Calculated properties

[HSE06+TS (on r2SCAN+U+rVV10's structures)] cobalt talc (Co₃Si₄O₁₀(OH)₂) [P-1, triclinic], scheme: MBD-FI, parts: layers: exfoliation energy per unit area (HSE06+TS-vdW) = 21.3 meV/Å^2
[HSE06+TS (on r2SCAN+rVV10's structures, with its gain from restacking)] InCrNbO7 [P-3], scheme: MBD-FI, parts: layers: exfoliation energy per unit area (HSE06+TS-vdW) = 26.5 meV/Å^2
[HSE06+TS (on r2SCAN+D4's structures)] VO₂(IO₃) [Pc, monoclinic], scheme: MBD-FI, parts: layers: exfoliation energy per unit area (HSE06+TS-vdW) = 36.0 meV/Å^2
[HSE06+TS (on r2SCAN+rVV10's structures)] MgSnO₂(OH)₂ [C2/m, monoclinic], scheme: MBD-FI, parts: layers: exfoliation energy per unit area (HSE06+TS-vdW) = 80.3 meV/Å^2
[HSE06+TS (on r2SCAN+rVV10's structures)] InGaS3 [P3c1], scheme: MBD-FI, parts: layers: exfoliation energy per unit area (HSE06+TS-vdW) = 22.4 meV/Å^2
[HSE06+TS (on r2SCAN+rVV10's structures)] Si₂O₃S [C2/m, monoclinic], scheme: MBD-FI, parts: layers: exfoliation energy per unit area (HSE06+TS-vdW) = 8.5 meV/Å^2
[HSE06+TS (on r2SCAN+rVV10's structures)] GaAlSe₃ [P31c, trigonal], scheme: MBD-FI, parts: layers: exfoliation energy per unit area (HSE06+TS-vdW) = 23.6 meV/Å^2